attack of HF2⁻ in water that breaks the Si-Si bond (SiH2-SiH2) of cyclic SiH2(SiH2)4 (an a-Si cluster model), 1 M etchant, 3 more waters treated explicitly, associative channel / ωB97M-V/SMD//B3LYP-D4 (remark: this method missed its lab check; rough, as its top isn't a saddle) / maximum Gibbs energy rise from the reactants or any minimum to a later transition state at 25 °C 78.3 kJ/mol / common logarithm of the transition-state theory (TST) rate per bond per second in 1 molar etchant at 25 °C -0.9 / per-bond log_10(k_TST/L mol⁻¹ s⁻¹) at 25 °C in the dilute limit -0.9
aqueous Si(OH)3-CH2SiH3 + H2O reaction (Si–C cleavage, cluster model of SiC or SiCO), 1 further explicit water, in pure water, an alternative to the lowest path found, dissociative path / ωB97M-V/SMD//B3LYP-D4 (remark: this method missed its lab check; rough, as a constrained structure stands in for a saddle) / maximum Gibbs energy rise from the reactants or any minimum to a later transition state at 25 °C 216.0 kJ/mol
Si cluster model SiH2(OH)-SiH2F undergoing Si-Si oxidation by aqueous peroxyacetic acid, 3 additional explicit waters, etchant concentration 1 mol L⁻¹, via a stepwise oxidation mechanism, not the lowest route located / PBE0-D3(BJ)/SMD//B3LYP-D4 (remark: this method missed its lab check) / maximum Gibbs energy rise from the reactants or any minimum to a later transition state at 25 °C 61.4 kJ/mol
rupture of the Si–N bond of Si(NH2)3-N(SiH3)2 (a model cluster for silicon nitride) by a water molecule with the aid of the F⁻ anion in aqueous solution, 1 M etchant, 3 more waters treated explicitly, associative channel / ωB97M-V/SMD//B3LYP-D4 (remark: this method missed its lab check; ωB97M-V's Si-N barriers are far below those from measured etch rates) / maximum Gibbs energy rise from the reactants or any minimum to a later transition state at 25 °C 93.2 kJ/mol / common logarithm of the transition-state theory (TST) rate per bond per second in 1 molar etchant at 25 °C -3.5 / per-bond log_10(k_TST/L mol⁻¹ s⁻¹) at 25 °C in the dilute limit -3.5
Ge–H bond scission by HF(aq) in the Ge(SiH3)2F–H cluster model of SiGe, adduct-free direct alternative to the lowest reaction path identified, at 1 M etchant with 3 more explicit waters / ωB97M-V/SMD//B3LYP-D4 (remark: this method missed its lab check; ωB97M-V's barriers for Ge and SiGe are far above those from measured etch rates) / maximum Gibbs energy rise from the reactants or any minimum to a later transition state at 25 °C 122.9 kJ/mol
aqueous Si–N cleavage of the Si(NH2)3-NHSiH3 cluster model of SiN_x with water as the reactant and H2SO4 as the promoter, 3 additional explicit water molecules, 1 M preassociated etchant, associative pathway / ωB97M-V/C-PCM//B3LYP-D4 (remark: this method missed its lab check; probably overstates the barrier, as another protonated group would leave first; another path, with a much lower barrier, may be taken instead; ωB97M-V's Si-N barriers are far below those from measured etch rates) / maximum Gibbs energy rise from the reactants or any minimum to a later transition state at 25 °C 36.3 kJ/mol / base-10 logarithm of the per-bond Eyring rate in s⁻¹ at 25 °C and a pre-associated etchant concentration of 1 mol L⁻¹ 6.4
aqueous cleavage of the Si-O bond of Si(OH)2-O in the ring Si(OH)2O(Si(OH)2O)3 (a cluster model of SiO2) by HF2⁻, 1 M etchant, 3 more waters treated explicitly, associative channel / ωB97M-V/SMD//B3LYP-D4 (remark: this method missed its lab check) / maximum Gibbs energy rise from the reactants or any minimum to a later transition state at 25 °C 46.1 kJ/mol / common logarithm of the transition-state theory (TST) rate per bond per second in 1 molar etchant at 25 °C 4.7 / per-bond log_10(k_TST/L mol⁻¹ s⁻¹) at 25 °C in the dilute limit 8.9
the aqueous cleavage of the Si-N bond of Si(NH2)3-NHSi(CH3)3 (a cluster model of SiCN) by acid hydrolysis with H3O⁺, 3 further explicit waters, etchant at 1 mol/L, an alternative to the lowest path found, associative path / PBE0-D3(BJ)/SMD//B3LYP-D4 (remark: this method missed its lab check; the vibrations don't confirm a saddle; ωB97M-V's Si-N barriers are far below those from measured etch rates) / maximum Gibbs energy rise from the reactants or any minimum to a later transition state at 25 °C 27.5 kJ/mol